Simulation summary

Calculations on a free-standing (001) film of 2 cation layers cut from polar orthorhombic (Pca21) HfO2 (polar axis c, in-plane lattice relaxed, with areas as cut, bare, faces named by its polarization as cut) with r2SCAN+rVV10 (remark: not checked against measurements; the film left that phase as it relaxed, and what it became depends on the search) yield a mean bond length of oxygen with 2 cation neighbours on the negatively polarised face of 1.95 Å, an average Bader charge of 2-fold cation-coordinated oxygen at the negatively polarized surface of -1.22 e, a mean bond length of oxygen with 4 cation neighbours on the negatively polarised face of 2.21 Å and an average Bader charge of 4-fold cation-coordinated oxygen at the negatively polarized surface of -1.37 e.
Calculations on a vacuum-separated Hf0.5Zr0.5O2 (111) slab containing 8 cation planes and constructed from the non-centrosymmetric orthorhombic structure (space group Pca2_1) (polar axis c, Hf and Zr in alternate planes, in-plane lattice relaxed, with areas as cut, bare) with r2SCAN+rVV10 (remark: not checked against measurements) yield a mean bond length of oxygen with 2 cation neighbours on the negatively polarised face of 1.99 Å, an average Bader charge of 2-fold cation-coordinated oxygen at the negatively polarized surface of -1.25 e, a mean bond length of oxygen with 3 cation neighbours on the negatively polarised face of 2.14 Å, an average Bader charge of 3-fold cation-coordinated oxygen at the negatively polarized surface of -1.33 e, a mean bond length of oxygen with 4 cation neighbours on the negatively polarised face of 2.19 Å and an average Bader charge of 4-fold cation-coordinated oxygen at the negatively polarized surface of -1.34 e.
Calculations on an antipolar o-ZrO2 (100) film (Pbca, freestanding, 6 cation layers thick) (indexed with a = 10.1 Å, b = 5.3 Å, c = 5.1 Å, slab cell relaxed in plane, per-area values normalized to the as-cut area, no adsorbates) with r2SCAN+rVV10 (remark: not checked against measurements) yield an average bond length of 2-fold coordinated surface O of 1.98 Å, an average Bader charge of 2-fold coordinated surface O of -1.22 e, an average bond length of 4-fold coordinated surface O of 2.23 Å and an average Bader charge of 4-fold coordinated surface O of -1.38 e.